DFT results

Within r²SCAN, FeNiSb4 in P2/m (remark: metallic, and in good metals electrons carry most of the heat) is found to have a ratio of bulk modulus to shear modulus of 1.77, a longitudinal speed of sound of 4.24 km/s, a transverse acoustic velocity of 2.40 km/s, a mean acoustic wave velocity of 2.67 km/s, a Debye temperature (Θ_D) of 289 K and a κ_L,min of 0.67 W/m-K.
Ca2MnSnCl8 in P2/m was studied in r2SCAN+U+rVV10, where its absolute value of eQV_zz/h at the manganese nucleus equals 9.36 MHz, its position of the highest-frequency peak in the manganese NQR spectrum equals 2.68 MHz, its zz component of the Sn electric-field-gradient tensor in its principal axis system equals 3.44 ×10²¹ V/m² and its EFG asymmetry parameter η at the Sn site equals 0.36.
Within r²SCAN, Nb5VRu6 in Immm is found to have a V–Ru nearest-neighbor distance of 2.57 angstrom, a Nb–Ru nearest-neighbor distance of 2.64 angstrom and a Nb–Nb nearest-neighbor distance of 2.78 angstrom.
Within HSE06, Sr2Sc2O5 in C2/m is found to have a computed min. direct gap of 5.29 eV and a computed band gap with SOC of 5.26 eV.